Simulation summary

PbSrTi2O6 (P-6m2)
functional: SevenNet-l3i5 (machine-learned potential)
lowest zone-centre optic mode frequency (negative when imaginary): -174.2 cm^-1